Calculated properties

- reaction GeF3(OH)(g) + e⁻ → GeF3⁺(g) + OH(g) + 2e⁻: CCSD(T)//ωB97X-D3(BJ) (remark: not checked against measurements) thermochemical threshold Eth(0 K) 14.59 eV
- gallium(III) nitride (GaN), gold hopping between interstitial positions, path: the lowest for long-range travel within one plane, charge +1: HSE06 (remark: not checked against measurements) ΔP_min, lowest principal value of the transition-state elastic dipole tensor less the orientational average of the ground-state one (P > 0 for expansion) -8.4 eV, second-largest eigenvalue of the migration dipole tensor P_sad − ⟨Pgs⟩, ground state averaged over its orientations, positive sign for dilation -0.8 eV, largest principal value of the saddle-point elastic dipole tensor relative to the orientationally averaged ground-state dipole tensor (positive for lattice expansion) 13.8 eV